| formula | method | remark | log10 of an upper bound on the high-pressure rate constant in s⁻¹ at 200 °C | log10 of an upper bound on the high-pressure rate constant in s⁻¹ at 300 °C | log10 of an upper bound on the high-pressure rate constant in s⁻¹ at 400 °C |
|---|---|---|---|---|---|
| the gas-phase reaction AlI3 → AlI2 + I | a collision-limit estimate on PBE0-D3(BJ) | not checked against measurements | -17.5 | -11.4 | -7.2 |